Simulation summary

- Mo₂CF₂ (space group P-3m1, trigonal): vdW-DF-cx magnetic moment 0.00 μ_B/atom
- GaInS₃ (space group Ama2, orthorhombic): r²SCAN+rVV10 maximum eigenvalue of the hole effective-mass tensor 3.57 m₀, VB1–VB2 splitting at the VBM 0.62 eV, smallest vertical gap to the next band up among states near the conduction band edge 0.63 eV, minimum VB1–VB2 splitting over states near the VBM 0.33 eV, absolute CBM offset between spin channels 0.00 eV, splitting between the spin-up and spin-down valence band maxima 0.00 eV
- WGe2 (space group Pnma), element: Ge: PBEsol, harmonic lowest non-acoustic phonon frequency at Γ using the PBEsol functional (negative values denote imaginary modes) 99 cm-1, PBEsol maximum zone-center phonon frequency without the nonanalytic term 285 cm-1, PBEsol-calculated frequency of the lowest-lying cell-doubling phonon (negative for an unstable mode) 62 cm-1, PBEsol frequency of the most unstable phonon mode (negative, or 0 if no mode is unstable) 0 cm-1, maximum phonon frequency (PBEsol) 287 cm-1, average phonon wavenumber in GGA-PBEsol 188 cm-1
- SnZnK₇Rb (space group P3m1, trigonal): r2SCAN ΔH_f -0.06 eV atom⁻¹
- SnKP (space group P3m1, trigonal): r²SCAN+rVV10 ΔH_f -0.45 eV atom⁻¹
- ordered Cs₀.₅Rb₀.₅Br₃ (space group P2₁/m, monoclinic): r²SCAN with independent particles and HSE06's gap, at long wavelengths long-wavelength birefringence in the independent-particle approximation 0.624, zero-frequency IPA refractive index n(0) 2.00
- CuY₄S₃ (space group I4/mmm, tetragonal): r2SCAN crystal density 4.94 g/cm³, energy above the convex hull of competing phases 36 meV per atom, D(E_F) 0.65 per eV per atom
- potassium pentaselenide (space group Cmcm, orthorhombic), compare: mixture: RPBE against the same mixture energy above the competing-phase mixture (RPBE) 13 meV per atom
- PtCaH₆ (space group F-43m, cubic): a fit to the RPA's screening (on r²SCAN's bands) inverse screening length μ 1.25 Å⁻¹
- Hf3SnC2 (space group P63/mmc): r2SCAN crystal density 11.95 g/cm³, energy above the convex hull of competing phases -16 meV per atom, crystal binding energy relative to isolated atoms 7.21 eV atom⁻¹, D(E_F) 0.26 per eV per atom [experiment: density = 12.3 g/cm³ (theoretical density from lattice parameters)]
- LiBiC₂O₆ (space group R-3, rhombohedral): HSE06, on the structure from r²SCAN, of the electrons alone, at long wavelengths birefringence at the HSE06 level 0.322, n (HSE06) 1.869
- PtCa₃O₄ (space group Immm, orthorhombic): r²SCAN+rVV10 magnetic moment 0.00 μ_B/atom
- NH2F7 (space group Cmm2): r²SCAN+rVV10 crystal density 2.30 g/cm³, crystal binding energy relative to isolated atoms 2.52 eV atom⁻¹
- Ir₂AgS₄ (space group P2/m, monoclinic): r2SCAN minimum plasma energy over polarizations 1.21 eV, α_sol (flat surface) 72 %, daylight transmittance at a film thickness of 200 nm 8 %, E_p,mid/E_p,max of the three principal plasma energies 0.85
- Cs2TeSe2 (space group Immm): HSE06 computed minimum direct band gap 1.22 eV, computed electronic band gap E_g with SOC included 1.16 eV
- NbCaOF₅ (space group I4mm, tetragonal): r2SCAN magnetic moment 0.00 μ_B/atom
- CaB₂C₄ (space group Amm2, orthorhombic): HSE06 computed minimum direct band gap 0.33 eV, crystal density 2.30 g/cm³, energy above the convex hull of competing phases -24 meV per atom
- sodium dihydrogen phosphide (space group P2₁/m, monoclinic): r²SCAN+rVV10 computed band gap 2.45 eV
- PdMgCl₅ (space group P-1, triclinic): r²SCAN+rVV10 ΔH_f -1.30 eV atom⁻¹
- BePb₃O₄ (space group P6₃, hexagonal): r2SCAN volume per atom 17.9 A^3/atom
- Zr2AlC MAX phase (space group P63/mmc), compare: mixture: PBEsol against the same mixture PBEsol energy relative to the mixture of competing phases 21 meV per atom
- SnRhMg (space group F-43m, cubic): r2SCAN magnetic moment 0.00 μ_B/atom
- CuLaO₃ (space group R-3c, rhombohedral), wavelength: 633, thickness: 10: PBEsol, from the optical spectrum free-carrier plasma frequency ω_p 4.02 eV
- KNaLuF5 (space group C2/m): HSE06 computed band gap 8.56 eV